First-principles data

binary-encounter-Bethe (BEB) theory on G0W0 levels//ωB97X-D3(BJ) predicts that gaseous VI4 (name: vanadium tetraiodide) (remark: not checked against measurements) has a σ_ion (total, electron impact, 10 eV) of 0.436 Å², a σ_ion (total, electron impact, 12 eV) of 2.98 Å², a σ_ion (total, electron impact, 15 eV) of 8.13 Å², a σ_ion (total, electron impact, 20 eV) of 14.4 Å², a σ_ion (total, electron impact, 30 eV) of 21.6 Å² and a σ_ion (total, electron impact, 50 eV) of 25.4 Å².
r2SCAN on HSE06 geometries predicts that a tellurium–antimony defect pair (Te_Si–Sb_Si) in silicon-I (charge 0, spin 1/2, about C3v symmetry, nucleus: Si with 4 Si at 2.36 Å, 4.46 Å from the atom with the most spin, mean of 3 alike) (remark: the cell is far too small for this state; the isotropic part lacks core polarization) has a ²⁹Si isotropic hyperfine coupling constant of -21.1 MHz and an anisotropic ²⁹Si hyperfine constant b (A∥ = a + 2b) of 0.15 MHz.
r2SCAN+rVV10 with HSE06 band edges predicts that antimony at the magnesium position in ordered Mg0.5Zn0.5Se in P-4m2 (ordered alloy) (remark: the host's gap may be too narrow) has a (2+/+) charge transition level above the VBM of 0.59 eV, a (2+/+) charge transition level below the CBM of 2.36 eV, a (+/0) charge transition level above the VBM of 2.08 eV, a (+/0) charge transition level below the CBM of 0.86 eV, a (0/−) charge transition level above the VBM of 2.75 eV and a (0/−) charge transition level below the CBM of 0.19 eV.
HSE06 (relaxed in HSE06) predicts that self-trapped holes (a peroxide at charge +2) in amorphous Ga-Zn oxide (Ga:Zn = 1:1) (within a few Å of a VBM O site, initial bond lengths: O–Ga 1.85 Å, O–Zn 1.92 and 2.04 Å) (remark: a learned potential made the glass; not checked against measurements, and a related check on crystals missed; one site in one model) has a (2+/0) charge transition level below the CBM of 2.07 eV and a (2+/0) charge transition level above the VBM of 1.10 eV.
ωB97M-V//r2SCAN+rVV10 gives the reaction Si* + NbF5(g) → [1 Nb in Si's place, with 1 F adsorbed]* + SiF4(g) at a top Si atom (originally bonded to 4 O) on a-SiO2 with 1.4 free OH/nm² (lateral cell area of 1.45 nm²) (remark: not checked against measurements; a state may be metastable; another Si also takes a fifth neighbour, which the equation doesn't show; one patch of a glass that a learned potential made; the site is in a strained three-membered ring; the surface is metastable, as it has a lower form) a reaction energy ΔE of the surface conversion of -1.15 eV.
rev-vdW-DF2//r2SCAN+rVV10 predicts that the reaction Hf(CF3COO)2* + F* + CF3COOH(g) → Hf(CF3COO)3* + HF(g) at a top Hf atom (originally bonded to 6 F; already out on the surface, 6.3 Å from its lattice site) on fluorinated monoclinic HfO2(-111) surface at a F coverage of 18.3 nm⁻² (1.31 nm² cell of a rebuilt version of the surface) (remark: not checked against measurements; includes a rearrangement of the surface; the surface has many rebuilt forms, and lower ones may exist; the surface is metastable, as it has a lower form) has a ligand-uptake reaction energy of -0.11 eV.
PBEsol on HSE06 geometries gives cobalt at the yttrium position in cubic yttrium oxide in Ia-3 (charge +2, spin 3, on the Y site with 6 O at a mean 2.28 Å, about C1 symmetry, nucleus: O with 1 Co at 1.83 Å and 3 Y at 2.40 to 2.46 Å, 1.83 Å from the atom with the most spin) (remark: a lower, rearranged state exists) a ¹⁷O isotropic hyperfine coupling constant of -9.75 MHz, a ¹⁷O anisotropic HFCC A_aniso (A∥ = A_iso + 2A_aniso) of -2.05 MHz, an e²qQ/h for ¹⁷O of -2.31 MHz and a N↑ − N↓ in the atom's Voronoi cell of 0.392 electrons.
ωB97X-D3(BJ) predicts that the transition state of the gas-phase protolysis Ru(MeCp)2 + N2H4 → Ru(NH2NH)(MeCp) + MeCpH (singlet path; MeCpH: 1-methylcyclopentadiene) has a magnitude of the imaginary vibrational frequency of 1544 cm⁻¹ and a net charge of the first reactant fragment from Hirshfeld population analysis of -0.15 e.
r2SCAN+rVV10 predicts that gallium(II) sulfide in P6_3/mmc (isostructural with β-GaS, [0001] tensile strain under uniaxial stress conditions) (remark: the structure may change to another form before the highest stress; on a k-mesh that may miss the band edges) has a computed energy gap Eg at tensile strain ε = 4.4% of 2.17 eV, a computed energy gap Eg at tensile strain ε = 5% of 2.20 eV, a computed energy gap Eg at tensile strain ε = 5.6% of 2.24 eV, a computed energy gap Eg at tensile strain ε = 6.2% of 2.27 eV, a computed energy gap Eg at tensile strain ε = 6.7% of 2.30 eV and a computed energy gap Eg at tensile strain ε = 7.5% of 2.33 eV.
r2SCAN with semicore states gives an O atom (bonded to 2 Ga at 1.81 to 1.82 Å) in amorphous In-Ga-O with In:Ga = 1:5 (no defects, quench #8) (remark: such values missed their lab check; a learned potential made the glass; the sign means little, as η is near 1) a NQCC C_Q for ¹⁷O of -5.03 MHz.
r2SCAN+rVV10 gives a shorted capacitor of polar (Pca21) Hf0.5Zr0.5O2 (001) between W(110) electrodes (8 cation planes thick, ordered alloy, bcc W strained to fit the film, abrupt single-domain model, polarization counted from cubic fluorite, with Ti in place of the metal of the electrode's first plane at its top interface, polarized away from the top interface) (remark: not checked against measurements) a fraction of the bulk out-of-plane polarization retained at the center of the film of 114 %.
ωB97M-V/C-PCM//B3LYP-D4 gives hydrolysis of the Si–N bond in the silicon nitride cluster model Si(OH)3-NHSi(OH)3 by water in aqueous solution (3 further explicit waters, in pure water, a second alternative to the lowest path found, associative path) (remark: this method missed its lab check; ωB97M-V's Si-N barriers are far below those from measured etch rates) a Gibbs energy of activation at 25 °C taken as the largest increase from the reactants or any preceding minimum of 88.0 kJ/mol.
rev-vdW-DF2//r2SCAN+rVV10 gives the etch reaction Ni(s) + 2 HCl(g) + pyridine(g) → NiCl2(py)(g) + H2(g) (py = pyridine) of bulk Ni in Fm-3m (remark: only r2SCAN+rVV10 has a lab check's verdict) an overall reaction energy, normalized per atom removed of 0.23 eV.
HSE06 ΔSCF on r2SCAN+rVV10 geometries predicts that a Cl atom (bonded to Si; accepting 2 H bonds from O) of intact adsorbed SiH3Cl on amorphous HfO2 with 6.7 OH groups/nm² (at a coverage of 0.84/nm²) (remark: not checked against measurements; one small patch, and a learned potential made the glass; at best metastable, as a reacted form is lower) has a Cl 2p3/2 BE shift (reference: Cl attached to Si in SiH3Cl vapor) of -3.51 eV.
r2SCAN ΔSCF gives a Ga atom (neighbours O at 1.85, 1.86 and 1.95 Å; H at 1.61 Å; nearest metal Ga at 3.11 Å; 1.61 Å from the defect) at an O vacancy holding two H (charge +2; as one H on metal and a hydroxyl; the missing O was bonded to 2 Ga and 1 Zn; nearest metals Ga at 1.8 Å, Ga at 1.9 Å, Zn at 2.6 Å, Ga at 2.9 Å and Ga at 3.7 Å) in amorphous In-Ga-Zn-O (In:Ga:Zn = 1:4:1) (remark: not checked against measurements; a learned potential made the glass; without the cell's charged background, about 0.2 eV higher per unit of positive charge) a Ga 2p chemical shift in binding energy, referenced to the average of all Ga sites in the defect-free film of 0.13 eV.
DFT-r2SCAN gives an O atom (bonded to 4 In; 3.37 Å from the defect) at interstitial H (charge -1; as a hydroxyl; nearest metals In at 2.6 Å, Zn at 2.6 Å, In at 2.6 Å, In at 2.9 Å and Zn at 2.9 Å) in amorphous In-Zn oxide (In:Zn = 1:1) (remark: not checked against measurements; a learned potential made the glass; metals trap two of the electrons, and in HSE06 such forms are almost never as stable as charge +1; includes a lasting rearrangement of the glass; without the cell's charged background, about 0.2 eV higher per unit of positive charge; with the core hole its sign may differ) an initial-state O 1s core-level binding energy shift relative to the O average in the defect-free film of -0.18 eV and an O 1s binding energy shift in the initial-state approximation, relative to the same atom without the defect of -0.06 eV.
rev-vdW-DF2 predicts that the Ni(CH2CHCH2)2* → Ni(CH2CHCH2)(CH2CCH2)* + H* step on Ni-terminated δ-Ni2Si(100), indexed with b < a < c, at an I precoverage of 4.8 nm⁻² (simulation cell of 1.05 nm² in the surface plane) (remark: this method missed its lab check on clean surfaces' barriers; the barrier may be too high, as the path starts above the reactants' lowest state; the layer rearranges into a higher form than its reference, and a lower one may exist; it binds differently on the clean surface) has a TS energy shift, covered minus clean surface, gas-referenced of 2.44 eV.
rev-vdW-DF2 gives AlH3F on the Al-terminated (110) surface of D0₂₃ ZrAl3 (remark: this method missed its lab check) an E_form (ref. Al(s), HF(g), H2(g)) of -2.49 eV.
one-shot HSE06 on r2SCAN+rVV10 orbitals and geometries predicts that a freestanding (0001)-oriented film of wurtzite GaN (P63mc, 10 cation layers thick) (2×2 surface unit cell (35 Å²) with 3 each of OH⁻ and H⁺ adsorbed on the positive and negative sides, respectively) (remark: not checked against measurements; sensitive to the arrangement of H; the k-mesh can miss a band edge) has an ionisation potential at the positive polar surface of 5.69 eV and an electron affinity χ of the positively poled surface of 2.81 eV.
DD-RSH-CAM predicts that rhodium at the molybdenum position in 3R-molybdenum disulfide (remark: less sure for a partly filled d or f shell; a charge may not be stable) has a (−/2−) charge transition level above the VBM of 1.12 eV and a (−/2−) charge transition level below the CBM of 0.20 eV.
PBE0-D3(BJ)//ωB97X-D3(BJ) gives gaseous Mo(OOH)Cl3 (remark: the singlet is spin-contaminated, so the true gap may be twice this) an E(singlet) − E(triplet) of 34.0 kJ/mol.
DFT-PBEsol gives wz-Zn0.67Mg0.33O alloyed with Se at an anion fraction of 2.08% (fully relaxed, one Zn32Mg16O47Se SQS, uniform switching through the layered hexagonal (P6_3/mmc) structure) (remark: the same calculation in r2SCAN+rVV10 missed its lab check; real films switch at far lower fields) an intrinsic coercive field from the maximum slope of the switching path, forward of 13.0 MV/cm and an intrinsic Ec from the steepest slope of the path (backward) of 11.8 MV/cm.
rev-vdW-DF2 predicts that hydrogen adatom on the Ru(0001) surface precovered with 1.9 hfac per nm² (1.59 nm² cell, hfac: hexafluoroacetylacetonate) has a nearest surface Ru distance from adsorbate H of 1.90 Å.
B3LYP-D4/C-PCM gives the intermediate in the aqueous oxidation of the In-P bond of In(OH)2(H2O)-PH2 (a cluster model of InP) by H2O2 (6 further explicit waters, etchant at 1 mol/L, multistep oxidation; at this point: with the bond whole and a new group other than water on the metal) an In–P distance to the leaving group of 2.536 Å.
PBEsol on r2SCAN+rVV10 geometries gives polar o-phase (Pca21) Hf0.5Zr0.5O2(001) with RuAl(110) top and bottom contacts shorted together (8 cation planes thick, ordered alloy, CsCl-type RuAl strained to fit the film, abrupt single-domain model, polarization counted from cubic fluorite, with 1/2 O added and 1/2 H added for each outermost cation at its top interface, polarized away from the top interface) (remark: not checked against measurements) a change in electron barrier height at the top interface relative to the stoichiometric interface of 0.00 eV.
DD-r2SCAN predicts that titanium at the zinc position in sphalerite (zinc sulfide) (ground-state structure at each charge state q) (remark: not checked against measurements) has a (+/0) charge transition level above the VBM of 2.00 eV, a pressure coefficient of the energy separation from the VBM up to the (+1/0) level of -4 meV/GPa and a shift per unit pressure of the (+1/0) trap depth measured from the conduction band edge, EC − ET of 65 meV/GPa.
DD-r2SCAN gives aluminum on the nitrogen site in wurtzite aluminum nitride (net magnetization 2 μB (q = 0), 1 μB (q = -1)) (remark: such barriers missed their lab check, and real ones can be far lower) an activation barrier for capture of an electron at charge 0, Marcus model of 0.64 eV.
DFT-r2SCAN gives a Ga atom (bonded to 4 O; 3.85 Å from the defect) at interstitial H (charge -1; as H on metal; nearest metals Ga at 1.6 Å, Ga at 1.6 Å, Ga at 2.9 Å, Ga at 3.0 Å and Ga at 3.3 Å) in amorphous Ga-Zn-O with Ga:Zn = 5:1 (remark: such values missed their lab check; a learned potential made the glass; usually not the lowest form at this charge) a gallium-71 quadrupolar coupling C_Q of 32.7 MHz and a quadrupolar asymmetry parameter ηQ of 0.39.
rev-vdW-DF2 predicts that the reaction SiH2CH3* → CH3* + SiH2* on Si-terminated ZrSi2(021) (axes c < a < b) (remark: the barrier may be too low, as DFT didn't follow the whole path; a much lower path may exist) has a transition-state C–Si bond length for the bond being broken of 2.53 Å, a TS imaginary mode frequency with a frozen slab (absolute value) of 128 cm⁻¹, a net adsorbate charge at the transition state from Bader analysis of -0.62 e and a ΔZPE‡ (forward) of -0.05 eV.
BEEF-vdW on rescaled rev-vdW-DF2 geometries gives a single Rh dopant replacing a host atom 0.7 Å under the Mo(111) surface (remark: the same calculation in rev-vdW-DF2 missed its lab check on pure metals) a substitutional energy of Rh at the Mo site (μ_Rh and μ_Mo from the pure solids) of -0.17 eV and an impurity segregation energy, E(this site) − E(same site type 5.2 Å deep) of -0.80 eV.
DFT-r2SCAN predicts that dissolved Re in TiSi2 in Cmcm (rich limits set by the pure elements or spontaneous vacancies, ignoring other compounds) (remark: this method missed its lab check; this route is in doubt) has an equilibrium activation energy for diffusion by the Ti vacancy mechanism, relative to its most stable site (Ti-rich limit) of 8.85 eV and an equilibrium Ea for Ti-vacancy-assisted diffusion from the ground-state site, Si-rich of 5.85 eV.
DFT-PBEsol predicts that Ag randomly substituted for Rh in rhodium in Fm-3m (N_defects/N_sites = 12.0/100) has a crystallographic density Dx of 12.4 g cm⁻³ and a volume change relative to the perfect crystal with the same number of lattice sites (uncertainty at least 0.5 percentage points) of 2.7 %.